crystal; symmetry; case; method; Vzz(La) [10²¹ V/m²]; EFG asymmetry parameter η at La; lanthanum-139 nuclear quadrupole coupling constant [MHz]; highest zero-field ¹³⁹La quadrupole resonance frequency [MHz]
La2BiH3; P-3m1; element: La; DFT (r2SCAN); -2.10; 0.00; 10.45; 2.24